DFT results

r2SCAN+rVV10 gives a surface W atom (bonded to H and 10 W, and to C of the adsorbate; level with the adsorbate-free surface's top heavy atom; one of 3 alike) beside intact adsorbed (2,4-dimethylpentadienyl)(ethylcyclopentadienyl)ruthenium on clean W(110) (areal coverage of 0.88 per square nanometer) (remark: partly dissociated, with a bond stretched by over 18%) a W-H bond distance of 2.11 Å, a minimum W–W bond length of 2.70 Å, a length of the longest tungsten–tungsten bond of 3.20 Å and a tungsten–carbon bond distance to the adsorbate of 2.36 Å.